DFT results

## corundum (Al2O3), carbon substitutional on aluminum neighboring a fluorine substitutional on oxygen (C_{Al}–F_{O}), charge +3, spin 1/2, about C1 symmetry, nucleus: F with 2 Al at 1.86 to 1.87 Å, part of the defect, 2.78 Å from the atom with the most spin
HSE06 results
remark: in a test radical the isotropic part was over 25% off the all-electron value
principal ¹⁹F hyperfine value (smallest in size): 0.85 MHz
principal ¹⁹F hyperfine value (middle in size): -7.32 MHz
principal ¹⁹F hyperfine value (largest in size): -7.58 MHz
core-polarization part of the isotropic ¹⁹F hyperfine coupling: 0.00 MHz

## ordered Hf0.5Zr0.5O2 (Pc, monoclinic), fluorine substitutional on oxygen neighboring an yttrium substitutional on hafnium (F_{O}–Y_{Hf}), polar orthorhombic phase, Hf and Zr in alternate (001) planes, charge -1, spin 1/2, on the O site with 1 Hf and 2 Zr at a mean 2.11 Å, about C1 symmetry, nucleus: F with 2 Zr at 2.18 to 2.23 Å and 1 Y at 2.32 Å, part of the defect, 2.18 Å from the atom with the most spin
HSE06 results
remark: this charge is never the stable one; in a test radical the isotropic part was over 25% off the all-electron value
principal ¹⁹F hyperfine value (smallest in size): -10.3 MHz
principal ¹⁹F hyperfine value (middle in size): -11.6 MHz
principal ¹⁹F hyperfine value (largest in size): 11.8 MHz
core-polarization part of the isotropic ¹⁹F hyperfine coupling: -1.82 MHz

## monoclinic HfO2 (P21/c), F on O's site next to Lu on Hf's site, charge -1, spin 1/2, on the O site with 3 Hf at a mean 2.08 Å, about C1 symmetry, nucleus: F with 2 Hf at 2.16 to 2.22 Å, 1 Lu at 2.23 Å and 1 O at 2.48 Å, part of the defect, 2.16 Å from the atom with the most spin
HSE06 results
remark: in a test radical the isotropic part was over 25% off the all-electron value
principal ¹⁹F hyperfine value (smallest in size): 5.91 MHz
principal ¹⁹F hyperfine value (middle in size): 6.97 MHz
principal ¹⁹F hyperfine value (largest in size): 25.0 MHz
core-polarization part of the isotropic ¹⁹F hyperfine coupling: -2.32 MHz

## 4H-SiC (P63mc), Be on Si's site next to interstitial F, 4H polytype, charge 0, spin 1/2, on the hexagonal site of Si, about Cs symmetry, nucleus: F with 1 C at 1.48 Å and 1 Be at 1.52 Å, part of the defect, 2.29 Å from the atom with the most spin
HSE06 results
remark: in a test radical the isotropic part was over 25% off the all-electron value
principal ¹⁹F hyperfine value (smallest in size): 427 MHz
principal ¹⁹F hyperfine value (middle in size): 427 MHz
principal ¹⁹F hyperfine value (largest in size): 538 MHz
core-polarization part of the isotropic ¹⁹F hyperfine coupling: -14.5 MHz